AlTiPt$_6$ (space group No. 123) was studied in HSE06 hybrid DFT, where its minimum optical phonon frequency ω$_{min}$ at the Γ point (imaginary modes negative) equals 84.86 1/cm.
Within PET-MAD-S 1.6 (machine-learned potential), KNa$_4$F$_5$ (space group No. 166) (remark: without LO-TO splitting) is found to have a highest Γ-point phonon frequency of 386 1/cm.
Within HSE06+BSE, MgZn2O3 (space group I-4m2) (+2% biaxial strain in the (001) plane, other dimensions held) is found to have a refractive index at 589 nm including excitonic effects of 2.125.
TiWS$_2$Te$_2$ (space group No. 187) was studied in HLE17, where its net magnetization equals 0.02 μ_B/atom.
Within N12, NbVAl (space group No. 74) is found to have a volume per atom of 15.2 Å³ per atom.
Sb4Se4BrCl3 (space group P3m1) (-1.2% uniaxial strain along [1-100]) was studied in rVV10, where its strain-induced change in total energy equals 0.611 meV per atom and its uniaxial stress (tension positive) equals -0.567 GPa.
CuGeTe (space group No. 31) was studied in r²SCAN+SOC, where its theoretical bandgap equals 0.00 eV.
Within PET-OMAD-S (machine-learned potential), BaMgAg2V2O8 (space group P-3) is found to have a volume per atom of 13.3 Å³ per atom.
TiVMoRu (space group No. 216) was studied in M06-SX, where its theoretical bandgap equals 0.00 eV.
Ba$_3$Sc$_2$Cu$_2$O$_5$S$_2$ (space group No. 139) (uniaxial strain ∥ [001]: -0.75%) was studied in r2SCAN meta-GGA, where its static k value equals 21.9.
HfWTi2Si4 (space group Pm) was studied in HSE06 hybrid DFT, where its density of states N(E) averaged over approximately E$_F$ ± 0.2 eV equals 0.366 states/eV per atom.
ThOHI (space group No. 166) was studied in r²SCAN+D3(BJ), where its minimum optical phonon frequency ω$_{min}$ at the Γ point (imaginary modes negative) equals 49.01 1/cm.